[transition-state theory on HSE06-D3(BJ)//r²SCAN+rVV10] methylated amorphous SiO₂ with 2.8 × 10¹⁴ Si-CH₃/cm² and 1.4 × 10¹⁴ OH/cm² (SiOCH model), (tert-butylimido)tris(dimethylamido)tantalum adsorbed on a full inhibitor layer of (dimethylamino)trimethylsilane (bound by SiMe3(NMe2) + H* → SiC3H9* + C2H7N; 0.7 per nm²), in-plane cell area 1.45 nm² (remark: not checked against measurements; one patch of a glass that a learned potential made; the slab may have a lower form; with estimated vibrations): Arrhenius E_des for intact molecular desorption at 250 °C = 0.98 eV, log10[k_des,mol (s⁻¹)] at 150 °C = 8.1, log10[k_des,mol (s⁻¹)] at 250 °C = 10.4, log10[k_des,mol (s⁻¹)] at 350 °C = 11.9